Task: estimate the r²SCAN result for Sc4HfN5 (I4/mmm).
Answer: bulk modulus B 227 GPa

Task: estimate the r²SCAN result for Sc2CrF9 (P-3m1).
Answer: bulk modulus B 106 GPa